Cu3MoSe4 (space group P-43m, #215) / DFT-r2SCAN / ρ_calc: 5.58 g/cm3 / signed distance to the hull of all other phases (positive above): 47 meV per atom / E_coh: 3.78 eV/atom / DOS at EF: 0.51 per eV per atom
Mn5Si3-type Zr5Si3 (space group P6_3/mcm, #193) / DFT-r2SCAN / ρ_calc: 5.81 g/cm3 / signed distance to the hull of all other phases (positive above): 22 meV per atom / E_coh: 6.17 eV/atom / DOS at EF: 0.37 per eV per atom [observed: density = 5.9 g/cm³]
Ca(OH)Cl (space group P6_3mc, #186) / DFT-r2SCAN / ρ_calc: 2.42 g/cm3 / signed distance to the hull of all other phases (positive above): -62 meV per atom / E_coh: 4.49 eV/atom
Ca2NH (space group R-3m, #166) / DFT-r2SCAN / ρ_calc: 2.48 g/cm3 / signed distance to the hull of all other phases (positive above): -49 meV per atom / E_coh: 3.77 eV/atom
HfOsGe (space group P-62m, #189) / DFT-r2SCAN / ρ_calc: 15.02 g/cm3 / signed distance to the hull of all other phases (positive above): 27 meV per atom / E_coh: 6.77 eV/atom / DOS at EF: 0.39 per eV per atom
Fe3Al (space group Fm-3m) / OFR2 / ρ_calc: 7.01 g/cm3 / DOS at EF: 0.80 per eV per atom [observed: density = 6.7 g/cm³]
AgMg2AlSe4 (space group I-42m) / r²SCAN+rVV10 / ρ_calc: 4.12 g/cm3 / signed distance to the hull of all other phases (positive above): 10 meV per atom / E_coh: 3.75 eV/atom
SrNi2As4 (space group Fddd) / DFT-r2SCAN / ρ_calc: 5.92 g/cm3 / signed distance to the hull of all other phases (positive above): 81 meV per atom / E_coh: 3.73 eV/atom / DOS at EF: 0.39 per eV per atom
Sc2Ni3Ge4 (space group Cmce, #64) / DFT-r2SCAN / ρ_calc: 7.00 g/cm3 / signed distance to the hull of all other phases (positive above): 40 meV per atom / E_coh: 4.77 eV/atom / DOS at EF: 0.52 per eV per atom
Cu2NiO3 (space group Pmmn, #59) / r²SCAN+U / ρ_calc: 6.61 g/cm3 / signed distance to the hull of all other phases (positive above): 32 meV per atom
Li2CN2 (space group I4/mmm, #139) / r²SCAN+rVV10 / ρ_calc: 1.56 g/cm3 / signed distance to the hull of all other phases (positive above): -354 meV per atom / E_coh: 4.89 eV/atom [observed: density = 1.51 g/cm³ (tetragonal)]
CrTeCl (space group P3m1) / r²SCAN+rVV10 / ρ_calc: 4.81 g/cm3 / signed distance to the hull of all other phases (positive above): 19 meV per atom / E_coh: 3.46 eV/atom
tetragonal WSi2 (space group I4/mmm) / DFT-r2SCAN / ρ_calc: 9.90 g/cm3 / signed distance to the hull of all other phases (positive above): -101 meV per atom / E_coh: 6.08 eV/atom / DOS at EF: 0.06 per eV per atom [observed: density = 9870 kg/m³ (C11b)]
BiMnO(AsO4) (space group P-1, #2) / r²SCAN+U / ρ_calc: 6.25 g/cm3 / signed distance to the hull of all other phases (positive above): -29 meV per atom
TaTe4 (space group P4/mcc, #124) / r²SCAN+rVV10 / ρ_calc: 7.80 g/cm3 / E_coh: 3.95 eV/atom / DOS at EF: 0.276 per eV per atom
MnRh4Ge2 (space group R-3m) / DFT-r2SCAN / ρ_calc: 9.99 g/cm3 / signed distance to the hull of all other phases (positive above): 6 meV per atom / E_coh: 5.19 eV/atom / DOS at EF: 0.32 per eV per atom
Mg3Rh4Pb (space group R-3m, #166) / DFT-r2SCAN / ρ_calc: 9.22 g/cm3 / signed distance to the hull of all other phases (positive above): 2 meV per atom / E_coh: 4.17 eV/atom / DOS at EF: 0.34 per eV per atom
K2Te (space group Fm-3m, #225) / r²SCAN+rVV10 / ρ_calc: 2.55 g/cm3 / signed distance to the hull of all other phases (positive above): -159 meV per atom / E_coh: 2.65 eV/atom [observed: density = 2.52 g/cm³ (fluorite, pycnometric), cohesive energy = 2.52 eV per atom (heats of formation)]
CaAl2Se2S2 (space group Ama2, #40) / DFT-r2SCAN / ρ_calc: 3.17 g/cm3 / signed distance to the hull of all other phases (positive above): 13 meV per atom / E_coh: 4.40 eV/atom
Ga8BiAs7 (space group F-43m, #216) / r²SCAN+rVV10 / ρ_calc: 5.70 g/cm3 / signed distance to the hull of all other phases (positive above): 37 meV per atom / E_coh: 3.36 eV/atom
NbFeB2 (space group Pnma, #62) / DFT-r2SCAN / ρ_calc: 7.22 g/cm3 / signed distance to the hull of all other phases (positive above): 11 meV per atom / E_coh: 6.45 eV/atom / DOS at EF: 0.21 per eV per atom
YZr2N3 (space group P-3m1, #164) / DFT-r2SCAN / ρ_calc: 6.80 g/cm3 / signed distance to the hull of all other phases (positive above): 9 meV per atom / DOS at EF: 0.26 per eV per atom
Mg2V2O7 (space group C2/c, #15) / DFT-r2SCAN / ρ_calc: 2.98 g/cm3 / signed distance to the hull of all other phases (positive above): 9 meV per atom / E_coh: 5.74 eV/atom [observed: Mg2V2O7 (triclinic, P-1): density = 3.1 g/cm³ (observed density)]
Ac2Co2O3Se2 (space group I4/mmm) / DFT-r2SCAN / ρ_calc: 7.95 g/cm3 / signed distance to the hull of all other phases (positive above): 36 meV per atom / E_coh: 5.51 eV/atom
TlSbTe2 (space group R-3m, #166) / DFT-r2SCAN / ρ_calc: 7.05 g/cm3 / signed distance to the hull of all other phases (positive above): -24 meV per atom / E_coh: 2.54 eV/atom [observed: density = 7.34 g/cm³ (X-ray density)]
Sc4AsS3 (space group R-3m, #166) / DFT-r2SCAN / ρ_calc: 3.95 g/cm3 / signed distance to the hull of all other phases (positive above): 14 meV per atom / DOS at EF: 0.45 per eV per atom
wurtzite HgSe (space group P6_3mc, #186) / DFT-PBEsol / ρ_calc: 8.04 g/cm3 / signed distance to the hull of all other phases (positive above): 6 meV per atom / DOS at EF: 0.01 per eV per atom [observed: HgSe (sphalerite, F-43m): density = 8.25 g/cm³]
Ti2CS MAX phase / DFT-r2SCAN / ρ_calc: 4.66 g/cm3 / signed distance to the hull of all other phases (positive above): -56 meV per atom / E_coh: 6.40 eV/atom / DOS at EF: 0.24 per eV per atom [observed: density = 4.644 g/cm³ (Ti4C2S2 type, hexagonal, 298 K, theoretical density from lattice constants)]
Nd5SbTe4 (space group I4/m) / r²SCAN+rVV10 / ρ_calc: 7.06 g/cm3 / signed distance to the hull of all other phases (positive above): 0 meV per atom / DOS at EF: 0.53 per eV per atom
TiAg3 (space group P4/nmm, #129) / DFT-r2SCAN / ρ_calc: 8.96 g/cm3 / signed distance to the hull of all other phases (positive above): 2 meV per atom / E_coh: 3.35 eV/atom / DOS at EF: 0.32 per eV per atom
Eu2OsH6 (space group Fm-3m, #225) / DFT-r2SCAN / ρ_calc: 7.87 g/cm3 / signed distance to the hull of all other phases (positive above): -209 meV per atom / E_coh: 3.61 eV/atom
Ni6AlSn (space group P4/mmm, #123) / DFT-r2SCAN / ρ_calc: 8.79 g/cm3 / signed distance to the hull of all other phases (positive above): 13 meV per atom / E_coh: 4.59 eV/atom / DOS at EF: 0.39 per eV per atom